First-principles data

We ran LDA on a 2D slab of silver hafnium chloride Ag2HfCl6 (P-31m, #162) (1 layer) (remark: doubtful: it includes the strain energy of another functional's geometry) and found that its ΔHf is -1.29 eV/atom.